PbB2O3F2 [P31m, #157] by GGA-PBEsol (remark: doubtful: it includes the strain energy of another functional's geometry) -> formation energy -2.47 eV per atom